Calculated properties

- Mn2CrTaO6 (R3), at 600 K: r2SCAN+U lattice thermal conductivity 3.0 W/(m K), isotopically pure lattice thermal conductivity 3.0 W/(m K), lattice thermal conductivity in 100 nm grains 2.2 W/(m K), lattice thermal diffusivity 0.84 mm²/s, isochoric heat capacity 3.52 MJ/(m³ K), heat capacity weighted anharmonic linewidth percent of frequency 5.9